DFT results

## monoclinic MgPb2TeO6 (space group C2/m)
HSE06 hybrid DFT results
theoretical Eg^dir: 4.08 eV

## GdB2 (space group P6/mmm)
DFT (PBE) results
V/N: 12.4 Å³/atom